First-principles data

Li (100) on Mg3Sb2 (10-11)
functional: r²SCAN+rVV10
remark: this method failed a lab check: work of separation
W_sep: 1.04 J m⁻²

MgBr2 (0001)/Cs2HgO2 (101)
functional: r²SCAN+rVV10 with HSE06 band edges
barrier height for holes going from MgBr2 to Cs2HgO2: -3.85 eV
barrier height for electrons going from Cs2HgO2 to MgBr2: -1.80 eV

V (110) on Sr-ended orthorhombic perovskite-type SrHfO3 (010)
functional: r²SCAN+rVV10
remark: this method failed a lab check: a work of adhesion's change between two substrates
W_sep: 1.50 J m⁻²
adhesion work (no more than twice the surface energy of the metal): 1.50 J m⁻²
equilibrium wetting angle θeq: 119 deg

P-6m2 GaSe(0001) on P-3m1 CaI2(0001)
functional: r²SCAN+rVV10
W_sep: 0.163 J m⁻²
shortest nearest-neighbor distance across the interface: 3.88 angstrom
interfacial dipole energy: 0.153 eV

Fm-3m Pt(110) on P63/mmc AgAlO2(10-10)
functional: r²SCAN+rVV10 with HSE06 band edges
remark: this method failed a lab check: a barrier's change between two metals on one substrate
electron Schottky barrier: 1.27 eV
hole Schottky barrier: 1.61 eV

Pmmn Cu3Sn(100) on F-43m AlSb(110)
functional: r²SCAN+rVV10
shortest nearest-neighbor distance across the interface: 2.45 angstrom
interfacial dipole energy: 0.318 eV

LiCl (100)/RbLaO2 (10-14)
functional: r²SCAN+rVV10 with HSE06 band edges
barrier height for holes going from LiCl to RbLaO2: -2.83 eV
barrier height for electrons going from RbLaO2 to LiCl: 0.315 eV

CaF2 (110) on Lu2WO6 (101), coincidence cell 3
functional: r²SCAN+rVV10
W_sep: 1.20 J m⁻²
shortest nearest-neighbor distance across the interface: 2.10 angstrom
interfacial dipole energy: -2.43 eV

ZnGa2O4 (100)/LiRhO2 (10-14)
functional: r²SCAN+rVV10 with HSE06 band edges
barrier height for holes going from ZnGa2O4 to LiRhO2: -2.44 eV
barrier height for electrons going from LiRhO2 to ZnGa2O4: -1.41 eV

Au3Ti on amorphous HfO2
functional: r2SCAN meta-GGA
remark: a learned potential made the glass
vacuum work function of the electrode cleaved from the insulator: 4.07 eV
unrelaxed work of adhesion: 2.26 J m⁻²

ZnF2 (100)/CaO (100)
functional: r²SCAN+rVV10 with HSE06 band edges
barrier height for holes going from ZnF2 to CaO: -4.41 eV
barrier height for electrons going from CaO to ZnF2: -3.57 eV

interface between copper and vanadium
functional: r2SCAN meta-GGA
interfacial energy: 0.600 J m⁻²
work of separation W_sep: 3.61 J m⁻²

Fm-3m HfO2(111) on P21/m V2O5(001)
functional: r²SCAN+rVV10 with HSE06 band edges
barrier height for holes going from HfO2 to V2O5: 1.83 eV
barrier height for electrons going from V2O5 to HfO2: 4.43 eV

Fm-3m Ir(111) on Fm-3m PbTe(100)
functional: r²SCAN+rVV10
remark: this method failed a lab check: work of separation
W_sep: 1.93 J m⁻²

BeTe (110) with a Zr overlayer
functional: r²SCAN with HSE06 band edges
remark: this method failed a lab check: a barrier's change between two contacts on one III–V crystal; this method failed a lab check: a barrier's change between two nitrides or other such compounds on Si or Ge
electron Schottky barrier: 1.29 eV
hole Schottky barrier: 1.12 eV

Cu (111) on Ti (0001), coincidence cell 2
functional: r²SCAN+rVV10
W_sep: 4.06 J m⁻²
shortest nearest-neighbor distance across the interface: 2.42 angstrom
work function difference (Cu minus Ti): 0.111 eV

BePtHo (Pnma, orthorhombic)
functional: r2SCAN meta-GGA
remark: 4f moments left out
magnetic moment per atom: 0.00 Bohr magnetons per atom

BiAlO3/NaSbO3 heterojunction, (001) orientation, at the in-plane lattice constant of LaAlO3
functional: a dielectric-dependent hybrid with spin–orbit coupling
remark: this method failed a lab check: barrier for electrons
barrier height for electrons going from BiAlO3 to NaSbO3: -0.689 eV

In2ZnMgN2S2 (Pca2_1, orthorhombic)
functional: r2SCAN meta-GGA
density: 4.76 g/cm^3
ΔE vs. competing phases: 44 meV atom⁻¹
cohesive energy of the solid: 3.60 eV atom⁻¹

Zr9O10 (C2, monoclinic), compare: mixture
functional: DFT-LDA
calculated Kohn–Sham gap in the local-density approximation (LDA): 0.00 eV

trigonal SiO2 (10-11) on Si2CN4 (100), coincidence cell 2
functional: r²SCAN+rVV10
W_sep: 2.49 J m⁻²
shortest nearest-neighbor distance across the interface: 1.61 angstrom
interfacial dipole energy: -0.424 eV

GaSc3O (Pm-3m, cubic)
functional: r2SCAN meta-GGA
B0: 113 GPa

GaP (100) with a Ta overlayer
functional: r²SCAN with HSE06 band edges
remark: this method failed a lab check: a barrier's change between two contacts on one III–V crystal; this method failed a lab check: a barrier's change between two nitrides or other such compounds on Si or Ge
electron Schottky barrier: 1.29 eV
hole Schottky barrier: 0.942 eV

Cr(110) on Ta-ended TaN(0001) (tungsten carbide structure)
functional: r²SCAN+rVV10
W_sep: 5.14 J m⁻²
adhesion work (no more than twice the surface energy of the metal): 5.14 J m⁻²
equilibrium wetting angle θeq: 50.3 deg
interfacial distance: 2.41 angstrom